Simulation summary

Crystal & Space group & System & Functional & Remark & Result & experimental value \\
\hline
MnNi6Zn & P-6m2 & -3.6% uniaxial strain along [1-100] & DFT (r2SCAN) & - & net magnetization 0.9 μ_B/atom & - \\
Mo3Se4 & R-3m, rhombohedral & - & r2SCAN+rVV10 & not the ground state & mass density 6.759 g/cm^3; mean NN distance 2.582 Å; a 3.729 Å; lattice parameter c 36.95 Å; average nearest-neighbor distance at the 6-coordinate Mo site 2.660 Å & Mo3Se4 (R-3): density = 6.8 g/cm³ (X-ray density from lattice parameters) \\
BaAuSn & P-6m2 & - & DFT (PBEsol) & - & E_form -0.7 eV per atom & - \\
MnSO4 & Cmcm & - & DFT (r2SCAN) & without LO-TO splitting & highest Γ-point phonon frequency 1233 cm⁻¹ & - \\
TaRu8 & I4/mmm, tetragonal & - & DFT (r2SCAN) & - & mean atomic volume 14 Å³ per atom & - \\
stibivanite (Sb2VO5) & C2/c & spins alternating (001) planes & HSEsol & - & net magnetization 0.0 μ_B/atom & - \\
B4SbAsP2 & Pm, monoclinic & under +3% shear between [010] and [001] & DFT (PBEsol) & doubtful: the gap is so narrow that the bands may be inverted & effective mass of electrons 0.31 mₑ & - \\
Cu3Ag2Zn & Cmmm, orthorhombic & - & DFT (r2SCAN) & - & mass density 9.436 g/cm^3; mean NN distance 2.616 Å; a 3.902 Å; lattice parameter b 11.61 Å; lattice parameter c 7.330 Å; average nearest-neighbor distance at the 12-coordinate Cu site 2.697 Å & - \\